Simulation summary

Crystal  Symmetry  System  Method  Remark  Result  experiment
SrMgCu2  P63/mmc, no. 194  neutral point defect Va_Cu, 32-atom host supercell, chemical potentials taken from the elemental phases  r2SCAN  doubtful  energy of formation 0.48 eV  -
Hf5TaC2  P3m1  neutral O interstitial, 32-atom cell, from the pure elements  SevenNet-l3i5 (machine-learned potential)  -  energy of formation -5.10 eV  -
Rb2PdSe2  Immm, no. 71  (1 0 0) surface, 3.8-Å-thick slab  PBEsol  -  vacuum work function 3.39 eV  -
stannite copper cadmium germanium selenide  I-42m, no. 121  (1 0 0) surface, 5.7-Å-thick slab  PBEsol  -  computed lowest direct band-gap energy E_dir 0.787 eV  bulk Cu2CdGeSe4 (α, stannite type, I-42m): band gap 1.2 eV
Mg8AuAl2  Immm  (001) surface, 14.3 Å film  r2SCAN  -  surface energy per unit area 0.75 J m-2  -
LiRuO3  Pnma, no. 62  (0 0 1) surface, 10.0-Å-thick slab  r2SCAN  -  vacuum work function 5.80 eV  -
WMoS2Te2  Pm, no. 6  point defect Sb_Te (site 2 of 4), substituted fraction x = 1/8  r2SCAN+rVV10  -  cell length a 5.781 Å; b lattice parameter 3.313 Å; unit-cell edge length c 13.72 Å; avg. dopant–NN distance (3 neighbors) 2.783 Å; relative change in volume per atom -0.650 %  -
ytterbium oxide bromide  P4/nmm, no. 129  -  optB86b-vdW  4f levels left out  computed lowest direct band-gap energy E_dir 4.223 eV  -
InGeS3  -  point defect Zn_In in a sheet, substituted fraction x = 1/8  PBEsol  -  ΔE_sub 1.33 eV  -
δ-yttrium(II) hydride  Fm-3m, no. 225  -  vdW-DF2  -  DOS within ~0.4 eV of E_F 0.236 states/eV per atom  -
Mg3BN3  P63/mmc  Nb substituting for Mg (3-fold site), 1 in 24  r2SCAN  doubtful: the moment doesn't fit the electron count, so bands are partly filled on this k-mesh  cell spin magnetic moment 2 Bohr magnetons; largest local magnetic moment (spin contribution) 0.903 Bohr magnetons  -
nickel monosilicide  Pmmn, no. 59  -  LDA  -  DOS within ~0.4 eV of E_F 0.285 states/eV per atom  -
copper germanium telluride  Cmc21, no. 36  -  PBEsol  -  DOS within ~0.4 eV of E_F 0.303 states/eV per atom  -
HfTi3Ga2  Pmc21, no. 26  -  r2SCAN  -  heat of formation -0.39 eV per atom  -
Ti2In5  P4/mbm, no. 127  point defect Mg_In (site 2 of 2), substituted fraction x = 1/20  HSE06  -  DOS within ~0.4 eV of E_F 0.519 states/eV per atom  -
sodium nickel dioxide  P21/c, no. 14  (0 1 0) surface, 4.5-Å-thick slab  PBEsol+U+SOC  -  DOS within ~0.2 eV of E_F 0.415 states/eV per atom; largest local magnetic moment (spin contribution) 1.429 Bohr magnetons; largest magnitude of the atomic orbital moment μ_L 0.204 Bohr magnetons  -
Np4O4IBr3  I4mm, no. 107  -  rev-vdW-DF2  doubtful  DOS within ~0.4 eV of E_F 1.792 states/eV per atom; degree of spin polarisation around E_F 99.87 %  -
SrLaAuGe  F-43m, no. 216  (1 1 0) surface, 5.3-Å-thick slab  PET-OMat-S (machine-learned potential)  -  surface energy per unit area 0.50 J m-2  -
CrPt5  P4/mmm, no. 123  (1 1 0) surface, 3.8-Å-thick slab  LDA  doubtful: it includes the strain energy of another functional's geometry  surface energy per unit area 2.90 J m-2  -
YSc3Al2N6  Cm, no. 8  -  GW (G₀W₀@r2SCAN)  -  computed bandgap 1.37 eV  -
InGa4BAs6  P-4m2  neutral As vacancy (next to 2 B and 2 Ga), 24-atom cell, from the pure elements  PBEsol  doubtful: the cell isn't fully relaxed  energy of formation 3.04 eV  -
ε-Ti2N  P42/mnm  Ta substituting for Ti, 1 in 16  r2SCAN  -  cell length a 4.948 Å; unit-cell edge length c 3.027 Å; avg. dopant–NN distance (3 neighbors) 2.113 Å; relative change in volume per atom 0.624 %  -
Cu4InSb  F-43m, no. 216  neutral point defect Sb_Cu, 24-atom host supercell, chemical potentials taken from the elemental phases  r2SCAN  doubtful  energy of formation 1.24 eV  -
TiIn7As5Sb3  Cm, no. 8  large pair separation  HISS  doubtful: it includes the strain energy of another functional's geometry  binding energy E_b of the defect pair (negative for attraction) -0.201 eV  -
Y2NBi  P4/nmm, no. 129  -  PBEsol  -  cell volume per atom 22.7 Å3/atom  -
SrCaPt8B2  P-31m  neutral Pt-on-B antisite, 36-atom cell  r2SCAN  -  DOS within ~0.4 eV of E_F 0.491 states/eV per atom  -
RhZnSb  F-43m, no. 216  -  PET-OMat-S (machine-learned potential)  -  cell volume per atom 19.3 Å3/atom  -
Ca3NbN3  Cmcm  neutral Ca vacancy (5-fold site), 28-atom cell  HSE06  doubtful  computed maximum gap around the Fermi energy 0.560 eV; cell spin magnetic moment 0.000 Bohr magnetons  -
CaRhSn2  Cmcm  -  SCAN+rVV10  -  DOS within ~0.2 eV of E_F 0.388 states/eV per atom  -
VNi2Al3  P4/mmm  neutral N interstitial, 24-atom cell  HSE06  -  DOS within ~0.4 eV of E_F 0.259 states/eV per atom  -
Ag  Fm-3m  -  PBEsol  -  cell length a 4.053 Å  a = 4.09 Å (fcc, in calcined multiphase oxide composite powder, XRD Rietveld refinement)
CaGeO3 perovskite  Pnma  (001) surface, 7.9 Å film  r2SCAN  -  computed lowest direct band-gap energy E_dir 2.115 eV  -